DFT results

According to PBEsol on r²SCAN+rVV10 geometries, perovskite SrTiO3 ((111) film at 0% biaxial strain, space group R3c, pseudocubic axes a ≤ b ≤ c) (remark: not checked against measurements; its symmetry isn't settled) has an a-axis Born effective charge averaged over the Sr atoms of 2.55 e, a bb component of the Born effective charge tensor averaged over Sr sites of 2.55 e, a mean Sr Born charge Z* parallel to the c axis of 2.55 e, an a-axis Born effective charge averaged over the Ti atoms of 7.18 e, a bb component of the Born effective charge tensor averaged over Ti sites of 7.16 e and a mean Ti Born charge Z* parallel to the c axis of 7.16 e. According to PBEsol on r²SCAN+rVV10 geometries, a SrTiO3-based perovskite alloy with 1 La on the Sr sublattice and 1 Al on the Ti sublattice per 4 formula units (lowest arrangement found, (110) film at -2% biaxial strain, space group Pm, pseudocubic axes a ≤ b) (remark: not checked against measurements; for one orientation of the dopants; its symmetry isn't settled) has an a-axis Born effective charge averaged over the Sr atoms of 2.60 e, a bb component of the Born effective charge tensor averaged over Sr sites of 2.60 e, a mean Sr Born charge Z* parallel to the c axis of 2.57 e, an a-axis Born effective charge averaged over the La atoms of 4.28 e, a bb component of the Born effective charge tensor averaged over La sites of 4.28 e and a mean La Born charge Z* parallel to the c axis of 4.13 e.